bare Rh(111) slab, surface Rh atom (bonded to 9 Rh, and to Cl of the adsorbate; level with the adsorbate-free surface's top heavy atom; one of 3 alike) beside the adsorbed product of the step HfCl4 → HfCl3* + Cl*, coverage 1.01 × 10¹⁴ cm⁻² / r²SCAN ΔSCF on r²SCAN+rVV10 geometries (remark: its lab check passed, but had no case like this; the product may have lower forms) / Rh 3d5/2 BE (vs. E<sub>F</sub>, one-point calibration to experiment) 306.89 eV / Rh 3d5/2 relative binding energy (substrate line set to zero) -0.33 eV / Rh 3d5/2 initial-state shift vs. the substrate line -0.38 eV / core-hole screening contribution to the Rh 3d5/2 BE shift relative to the substrate signal 0.05 eV